Calculated properties

r2SCAN predicts that intermetallic Y$_6$Ag$_5$ [Immm, orthorhombic] has an ε$_2$ at 3 eV excluding the intraband (Drude) term of 5.8 and an ε$_2$ at 5 eV excluding the intraband (Drude) term of 4.9.
r2SCAN predicts that La8Mg [I4/mmm] has an ε$_2$ at 3 eV excluding the intraband (Drude) term of 7.1 and an ε$_2$ at 5 eV excluding the intraband (Drude) term of 3.0.
r2SCAN+U gives the lanthanum manganese oxide LaMnO$_3$ [P6$_3$/mmc, hexagonal] an ε$_2$ at 0.5 eV excluding the intraband (Drude) term of 4.7, an ε$_2$ at 0.75 eV excluding the intraband (Drude) term of 2.7, an ε$_2$ at 1 eV excluding the intraband (Drude) term of 1.9, an ε$_2$ at 1.25 eV excluding the intraband (Drude) term of 1.4, an ε$_2$ at 1.5 eV excluding the intraband (Drude) term of 1.2 and an ε$_2$ at 2 eV excluding the intraband (Drude) term of 0.97.
r2SCAN predicts that intermetallic V$_2$Ni$_9$Zn [P4/mmm, tetragonal] has an ε$_2$ at 3 eV excluding the intraband (Drude) term of 16 and an ε$_2$ at 5 eV excluding the intraband (Drude) term of 6.3.